formula; system; method; distance between the Au-Au neighbours that the load stretches most (at 0% strain) [Å]; distance from the center of the largest void to the nearest nucleus at 0% strain [Å]
Tl substituting for Au at the Σ7 (321)[-111] symmetric tilt grain boundary in fcc Au; one Tl atom per 0.32 nm² of GB area, tension normal to the GB at 0 K, lateral lattice parameters fixed, 44-site bicrystal, minimum width 5.1 Å, GB spacing 12 Å, strain relative to the length of the clean bicrystal; r2SCAN; 2.88; 2.3